{"compound": "V_Ge near the SiO2/Si0.25Ge0.75(001) interface (Si0.25Ge0.75 strain-relaxed)", "system": "at a depth of 9.0 Å in the Si0.25Ge0.75 from interface 2, with 3 Ge + 1 Si as nearest neighbors", "method": "HSE06", "remark": "one site in one model; one charge is only metastable; not converged with the cell's size; this method missed its lab check", "vertical level above valence band of Si0.25Ge0.75 (charge -2 to -3) [eV]": 1.05, "relaxation energy after the vertical transition (charge -2 to -3) [eV]": 0.18, "vertical level above valence band of Si0.25Ge0.75 (charge -3 to -2) [eV]": 0.76, "relaxation energy after the vertical transition (charge -3 to -2) [eV]": 0.11, "mass-weighted displacement ΔQ between the charge states (-2/-3) [amu^½ Å]": 3.2}